First-principles data

Crystal	Space group	Case	Functional	Remark	Isotropic ⁶⁹Ga hyperfine coupling a [MHz]	Axial ⁶⁹Ga hyperfine coupling b (A∥ = a + 2b) [MHz]
β-gallium sesquioxide	C2/m	Mg_Ga, charge 0, spin 1/2, on the Ga site with 6 O at a mean 2.00 Å, about C1 symmetry, nucleus: Ga with 4 O at 1.81 to 1.92 Å, 1.92 Å from the atom with the most spin	DD-PBE0 on HSE06 geometries	the isotropic part lacks core polarization	-75.4	2.15
GaN (gallium mononitride)	-	V_N–Fe_Ga complex, charge 0, spin 2, about Cs symmetry, nucleus: Ga with 4 N at 1.91 to 1.96 Å, 3.21 Å from the atom with the most spin, mean of 2 alike	DD-PBE0 on HSE06 geometries	the isotropic part lacks core polarization	5.16	0.73
InGaZnO4 (indium gallium zinc oxide)	P2/m	F_i–F_O complex, Ga and Zn ordered in rows, charge +1, spin 1/2, on the O site with 2 Ga and 2 Zn at a mean 1.99 Å, about C1 symmetry, nucleus: Ga with 5 O at 1.89 to 2.09 Å, 3.5 Å from the atom with the most spin	hybrid DFT (HSE06)	the isotropic part lacks core polarization	-55.8	1.75